Computed values

r²SCAN+rVV10 run on orthorhombic Ge1 In5 (Cmmm, no. 65) finished: formation energy = 0.10 eV per atom
HSE06 run on trigonal Al1 Ge1 Te3 (P-31m, no. 162) finished: theoretical least direct gap = 1.81 eV
HSE06 run on Cu2Ga2Te3S (C2) finished: theoretical band gap = 1.48 eV
r2SCAN run on monoclinic Ho1 Ru1 Si2 (P21/m, no. 11) (remark: +1.70 eV on another face) finished: adsorption energy of H less that of CO by r2SCAN = 0.81 eV
the study of a defect (r²SCAN, against HSE06's band edges) run on Al4GeO8 (C2/m), interstitial Ag finished: defect's formation energy in mid-gap, under the growth that favours it = 2.06 eV, interstitial's formation energy in mid-gap, from its element = 2.06 eV
rev-vdW-DF2 run on tetragonal Bi1 H1 Ti1 (P4/nmm, no. 129) finished: volume = 16.8 Å³ per atom
r2SCAN run on cubic Si3 Y4 (I-43d, no. 220), (332) surface plane finished: surface energy = 1.41 J/m²
r²SCAN+rVV10 run on triclinic Al2 O12 Si4 (P-1, no. 2) finished: volume = 11.9 Å³ per atom
HSE06 run on trigonal Ho2 O2 Se1 (P-3m1, no. 164) (remark: 4f levels left out) finished: theoretical least direct gap = 3.31 eV
r²SCAN+rVV10 run on tetragonal Ag2 Hg1 Se4 Sn1 (I-4, no. 82), spin-restricted finished: density = 6.36 g/cm³, cohesive energy = 2.92 eV/atom, states at Fermi level = 0.003 per eV per atom [experiment: Ag2 Hg1 Se4 Sn1 (orthorhombic, Pmn21): density 6.523 g/cm³ (calculated from X-ray data)]
r2SCAN run on cubic Ba1 O4 Sr3 (Pm-3m, no. 221), (110) surface plane finished: surface energy = 0.76 J/m²
HSE06 run on Cd2Zn2Te3Se (C2) finished: theoretical band gap = 1.76 eV
vdW-DF3-opt2 run on tetradymite-type Sb2Te2Se (R-3m, no. 166) finished: formation energy = -0.18 eV per atom
r2SCAN run on triclinic Cl1 Hf4 N20 Y16 (P1, no. 1), spin-restricted finished: density = 7.07 g/cm³, cohesive energy = 6.46 eV/atom, states at Fermi level = 0.142 per eV per atom
DD-RSH-CAM run on BaSiO3 (P212121) finished: theoretical band gap by DD-RSH-CAM = 8.61 eV
r2SCAN run on orthorhombic Au2 Mg3 Pd3 (Pbam, no. 55) finished: shear modulus = 45 GPa, Young's modulus = 120 GPa